Calculated properties

wurtzite-structure AlN containing 8.33 at.% beryllium and 8.33 at.% tin relative to total cations, zero stress, single Al40Be4Sn4N48 SQS, monodomain state by DFT-PBEsol (remark: not checked against measurements) => C11 356 GPa, C12 129 GPa, C13 106 GPa, C33 328 GPa, C44 103 GPa
wurtzite AlN with Mg on 16.7% of the cation sites and Si on 16.7% of the cation sites, (0001) film at -2% biaxial strain, one quasi-random Al32Mg8Si8N48 cell, single domain by DFT (LDA) (remark: not checked against measurements) => C11 400 GPa, C12 165 GPa, C13 113 GPa, C33 392 GPa, C44 98 GPa
wurtzite-structure AlN containing 4.17 at.% strontium and 4.17 at.% zirconium relative to total cations, zero stress, single Al44Sr2Zr2N48 SQS, monodomain state by hybrid DFT (HSE06) (remark: not checked against measurements) => C11 355 GPa, C12 138 GPa, C13 115 GPa, C33 326 GPa, C44 108 GPa
wurtzite AlN with Be on 8.33% of the cation sites and Hf on 8.33% of the cation sites, stress-free, one quasi-random Al40Be4Hf4N48 cell, single domain by DFT-PBEsol (remark: not checked against measurements) => C11 344 GPa, C12 137 GPa, C13 119 GPa, C33 285 GPa, C44 103 GPa
wurtzite-structure Al0.67Sc0.33N containing 2.08 at.% magnesium and 2.08 at.% hafnium relative to total cations, zero stress, single Al30Sc16HfMgN48 SQS, monodomain state by hybrid DFT (HSE06) (remark: not checked against measurements) => C11 308 GPa, C12 149 GPa, C13 133 GPa, C33 198 GPa, C44 104 GPa
GaN (wurtzite), La content 8.33% of cation sites, zero stress, single Ga44La4N48 SQS, monodomain state by r2SCAN+rVV10 (remark: not checked against measurements) => C11 305 GPa, C12 132 GPa, C13 104 GPa, C33 337 GPa, C44 80 GPa
wurtzite Ga0.75Sc0.25N with B on 12.5% of the cation sites, stress-free, one quasi-random Ga30Sc12B6N48 cell, single domain by DFT-PBEsol (remark: not checked against measurements) => C11 263 GPa, C12 130 GPa, C13 116 GPa, C33 236 GPa, C44 80 GPa
HfO2:Al (Pca2₁, 12.5% cation-site substitution, 3.12% of O sites vacant for charge balance), (001) thin film under 0% epitaxial strain, equal biaxial, one Hf28Al4O62 SQS supercell, single-domain, Cartesian 1 along the longest lattice vector of the polar cell, 3 along +P with fluorite as the zero of polarization by r2SCAN+rVV10 (remark: not checked against measurements; a more distorted form of the stress-free polar phase is lower) => C11 264 GPa, C22 368 GPa, C33 347 GPa, C23 115 GPa, C13 60 GPa, C12 105 GPa
wurtzite AlN with In on 16.7% of the cation sites, with the dopants confined to every second basal plane, stress-free, Al40In8N48 cell, single domain by DFT (r2SCAN) (remark: not checked against measurements) => C11 360 GPa, C12 131 GPa, C13 103 GPa, C33 365 GPa, C44 103 GPa
Hf0.5Zr0.5O2 (Pca2₁) doped with Si at 6.25% of the cation sublattice, mechanically free, single Hf15Zr15Si2O64 SQS, monodomain, long axis as 1, polarization as 3, sign of P taken from the fluorite reference by r2SCAN+rVV10 (remark: not checked against measurements) => C11 300 GPa, C22 374 GPa, C33 380 GPa, C23 127 GPa, C13 89 GPa, C12 117 GPa
AlN (wurtzite), Cr content 41.7% of cation sites, zero stress, single Al28Cr20N48 SQS, monodomain state by hybrid DFT (HSE06) (remark: not checked against measurements; an electronic state is unsure) => C11 327 GPa, C12 192 GPa, C13 153 GPa, C33 117 GPa, C44 127 GPa
wurtzite AlN with Sc on 16.7% of the cation sites, with the dopants confined to every second basal plane, stress-free, Al40Sc8N48 cell, single domain by hybrid DFT (HSE06) => C11 354 GPa, C12 142 GPa, C13 124 GPa, C33 296 GPa, C44 108 GPa
wurtzite AlN with Ca on 8.33% of the cation sites and Ta on 4.17% of the cation sites, stress-free, one quasi-random Al42Ca4Ta2N48 cell, single domain by DFT-PBEsol (remark: not checked against measurements) => C11 318 GPa, C12 131 GPa, C13 115 GPa, C33 276 GPa, C44 95 GPa
wurtzite AlN with Y on 16.7% of the cation sites, (0001) film at +2% biaxial strain, one quasi-random Al40Y8N48 cell, single domain by DFT (r2SCAN) (remark: not checked against measurements) => C11 293 GPa, C12 116 GPa, C13 109 GPa, C33 258 GPa, C44 106 GPa
Al0.75Sc0.25N (wurtzite), La content 12.5% of cation sites, zero stress, single Al30Sc12La6N48 SQS, monodomain state by DFT (r2SCAN) (remark: not checked against measurements) => C11 240 GPa, C12 130 GPa, C13 114 GPa, C33 219 GPa, C44 77 GPa
hexagonal wurtzite Al0.67Sc0.33N with a cation-site Ca fraction of 8.33% and an anion-site O fraction of 8.33%, zero stress, single Al28Sc16Ca4N44O4 SQS, monodomain state by hybrid DFT (HSE06) (remark: not checked against measurements) => C11 271 GPa, C12 143 GPa, C13 127 GPa, C33 197 GPa, C44 93 GPa
w-AlN:Sc with Sc at 33.3% of cation sites, located in every other (0001) cation plane, Al32Sc16N48 supercell, zero stress, monodomain by DFT (LDA) => C11 309 GPa, C12 143 GPa, C13 139 GPa, C33 219 GPa, C44 89 GPa
wurtzite GaN with Zn on 6.25% of the cation sites and compensating vacancies on 2.08% of the N sites, stress-free, one quasi-random Ga45Zn3N47 cell, single domain by DFT (LDA) (remark: not checked against measurements) => C11 337 GPa, C12 132 GPa, C13 96 GPa, C33 378 GPa, C44 87 GPa
wurtzite Zn0.67Mg0.33O with Al on 4.17% of the cation sites and compensating vacancies on 2.08% of the cation sites, stress-free, one quasi-random Zn29Mg16Al2O48 cell, single domain by DFT (r2SCAN) (remark: not checked against measurements) => C11 200 GPa, C12 113 GPa, C13 99 GPa, C33 183 GPa, C44 43 GPa
ZnO (wurtzite), Sr content 16.7% of cation sites, zero stress, single Zn40Sr8O48 SQS, monodomain state by DFT-PBEsol (remark: not checked against measurements) => C11 164 GPa, C12 104 GPa, C13 94 GPa, C33 159 GPa, C44 30 GPa
wurtzite-structure AlN containing 8.33 at.% magnesium and 8.33 at.% hafnium relative to total cations, zero stress, single Al40Mg4Hf4N48 SQS, monodomain state by r2SCAN+rVV10 (remark: not checked against measurements) => C11 358 GPa, C12 142 GPa, C13 117 GPa, C33 305 GPa, C44 110 GPa
polar orthorhombic (Pca21) ZrO2 with Ti on 6.25% of the cation sites, (111) film at -2% biaxial strain, one quasi-random Zr30Ti2O64 cell, single domain, axis 1 the long one and 3 along the polarization as counted from fluorite by r2SCAN+rVV10 (remark: not checked against measurements) => C11 413 GPa, C22 392 GPa, C33 364 GPa, C23 126 GPa, C13 123 GPa, C12 169 GPa
polar orthorhombic (Pca21) ZrO2 with N on 6.25% of the anion sites and compensating vacancies on 3.12% of the O sites, zero stress, Zr32O58N4 supercell, single domain, axis 1 ∥ long axis, axis 3 ∥ P (fluorite reference) by DFT-PBEsol (remark: not checked against measurements; the polar phase is strongly distorted; a more distorted form of the stress-free polar phase is lower) => C11 348 GPa, C22 404 GPa, C33 397 GPa, C23 138 GPa, C13 111 GPa, C12 140 GPa
Hf0.5Zr0.5O2:Ca (Pca2₁, 3.12% cation-site substitution, 1.56% of O sites vacant for charge balance), (001) thin film under -2% epitaxial strain, equal biaxial, one Zr16Hf15CaO63 SQS supercell, single-domain, Cartesian 1 along the longest lattice vector of the polar cell, 3 along +P with fluorite as the zero of polarization by DFT (LDA) (remark: not checked against measurements) => C11 444 GPa, C22 396 GPa, C33 422 GPa, C23 155 GPa, C13 159 GPa, C12 214 GPa